First-principles data

DFT-r2SCAN predicts that interstitial H near the interface of amorphous SiO2 on amorphous InGaZnO4 (model 2) (3.5 Å into the amorphous InGaZnO4 from interface 2, bonded to 1 O at charge +1, bonded to 1 Ga + 1 In at charge -1) (remark: one site in one model; one charge is only metastable; not converged with the cell's size; its depth differs with its charge; the same calculation in HSE06 missed its lab check) has an E$_t$ − E$_v$ (+1/-1), a-InGaZnO$_4$ of 2.70 eV.
transition-state theory on r2SCAN+rVV10 predicts that the reaction Ru(tmm)(CO)3 → Ru(tmm)(CO)2* + CO (Ru(tmm)(CO)3 = tricarbonyl(trimethylenemethane)ruthenium) at a full inhibitor layer of acetic acid (bound by AcOH + OH* → C2H3O2* + H2O; 3.4 per nm²) on amorphous WO$_3$ with 4.1 OH/nm² (model of the native oxide on W) (1.46 nm² supercell, gas pressure 10 Pa) (remark: not checked against measurements; from a constrained structure, not a true saddle; one patch of a glass that a learned potential made; with estimated vibrations) has an activation energy of the reaction from the adsorbed state, from the local Arrhenius slope at 250 °C of 1.57 eV, a log10 of the prefactor of the reaction from the adsorbed state in s⁻¹ at 250 °C of 13.0, a log10 of the rate constant from the adsorbed state in s⁻¹ at 250 °C of -2.1, a common logarithm of the rate coefficient for the reverse process (per second) at 250 °C of 9.2 and a log10 of the probability of reaction per gas-surface collision at 250 °C of -14.3.